Computed values

With RPBE//rev-vdW-DF2, we obtain for the reaction W(CH₃)₆(g) + NH₃(g) → W(s) + HCN(g) + 5 CH₄(g) (remark: this method missed its lab check, putting depositions too far uphill) a reaction energy from total electronic energies of -4.61 eV, a reaction Gibbs energy at 200 °C with all gaseous species at partial pressures of 1 bar of -7.22 eV, a reaction Gibbs energy at 300 °C with all gaseous species at partial pressures of 1 bar of -7.73 eV and a reaction Gibbs energy at 400 °C with all gaseous species at partial pressures of 1 bar of -8.23 eV.
With rev-vdW-DF2, we obtain for the reaction Co(tmeda)Cl2(g) + 4/21 O3(g) → Co(s) + 6/7 tmeda(g) + 2/7 HCN(g) + 4/7 CO(g) + 2 HCl(g) (tmeda: tetramethylethylenediamine) (remark: this method missed its lab check, putting depositions too far uphill) a reaction energy from total electronic energies of 0.63 eV, a reaction Gibbs energy at 200 °C with all gaseous species at partial pressures of 1 bar of -1.43 eV, a reaction Gibbs energy at 300 °C with all gaseous species at partial pressures of 1 bar of -1.79 eV and a reaction Gibbs energy at 400 °C with all gaseous species at partial pressures of 1 bar of -2.16 eV.